Calculated properties

rev-vdW-DF2 predicts that Mo(CH$_{2}$CHCH$_{2}$)(CO)* → Mo(CH$_{2}$CHCH$_{2}$)* + CO* on Mo(321) (remark: the saddle has no imaginary mode on a rigid slab) has a Mo-C bond length in the transition state (breaking bond) of 2.91 Å, a net Bader charge of the adsorbate at the transition state of -1.83 e and a ZPVE correction to the forward barrier height of -0.02 eV.
rev-vdW-DF2 predicts that the reaction MoH2Cp2* + H* → MoH2(Cp)* + CpH* on Si-terminated Mo3Si(110) (remark: the saddle is only one stage's, and another may be higher; DFT didn't follow the whole path) has a Mo-C bond length in the transition state (breaking bond) of 2.28 Å, a d(C–H) at the transition state for the incipient bond of 1.84 Å, an imaginary frequency of the transition state (magnitude, rigid slab) of 804 cm^-1, a net Bader charge of the adsorbate at the transition state of -0.99 e and a ZPVE correction to the forward barrier height of -0.13 eV.
rev-vdW-DF2 predicts that the reaction Mo((CH3)3CNH2)N* → MoN* + (CH3)3CNH2* on Mo/N-terminated β-Mo2N(001) (remark: the saddle has no imaginary mode on a rigid slab; an earlier saddle may be higher; the saddle is mainly another motion than the bond's breaking) has a Mo-C bond length in the transition state (breaking bond) of 2.60 Å, a net Bader charge of the adsorbate at the transition state of -0.41 e and a ZPVE correction to the forward barrier height of -0.05 eV.